Simulation summary

According to OFR2, W2Si3C5 [Imm2] (remark: doubtful: it includes the strain energy of another functional's geometry) has a formation energy of 0.31 eV/atom. According to PBEsol, WAlN2 [P3m1] has a formation energy of -0.79 eV/atom. According to r2SCAN, Cd4ZrSc3Bi4 intermetallic [I-42m] has a formation energy of -0.38 eV/atom. At the WC level, TiIrCo4 intermetallic [F-43m] (remark: doubtful: it includes the strain energy of another functional's geometry) shows a formation energy of -0.23 eV/atom. According to HSE06, cesium iron fluoride (Cs7Fe4F15) [P21/c] (remark: doubtful: it includes the strain energy of another functional's geometry) has a formation energy of -2.73 eV/atom. At the r2SCAN level, Au3Sn2Bi2 [C2/m] shows a formation energy of -0.06 eV/atom. According to MACE-MPA-0 (machine-learned potential), Al6SO2Se6 [Imm2] has a formation energy of -1.29 eV/atom. According to PBEsol, vanadium telluride (VTe4) [P4/mcc] has a formation energy of -0.19 eV/atom. At the PET-MAD-S 1.6 (machine-learned potential) level, Ba2LaAu intermetallic [P4mm] shows a formation energy of -0.36 eV/atom. At the r2SCAN level, Zr4AuGa [P4/mcc] shows a formation energy of -0.46 eV/atom. At the SCAN+rVV10 level, MgTi intermetallic [P4/nmm] (remark: doubtful: it includes the strain energy of another functional's geometry) shows a formation energy of 0.03 eV/atom. According to HSE06, rhodium niobium oxide (RhNbO4) [P2/c] has a formation energy of -1.97 eV/atom. According to HSE06, potassium manganese chloride (KMnCl3) [P4/mbm] (remark: not the ground state) has a formation energy of -1.79 eV/atom. Experimentally, KMnCl3 (phase not stated) has a formation enthalpy of -223.4 kcal/mol (298 K, solution calorimetry). At the PBEsol level, Fe7Co5Ni2 intermetallic [P4/mmm] shows a formation energy of 0.01 eV/atom. At the PET-OMat-S (machine-learned potential) level, SnPb4Se2Te3 [Imm2] shows a formation energy of -0.44 eV/atom. According to r²SCAN+rVV10, Co2Pt2Cu3 intermetallic [R3m] (remark: doubtful: it includes the strain energy of another functional's geometry) has a formation energy of 0.03 eV/atom.